Computed values

pyrochlore neodymium zirconium oxide, element: Zr
functional: r²SCAN
main component Vzz of the zirconium EFG tensor: 13.29 10²¹ V/m²
ηQ(Zr): 0.00
quadrupole coupling of ⁹¹Zr: 56.55 MHz
frequency of ⁹¹Zr's highest NQR line: 16.96 MHz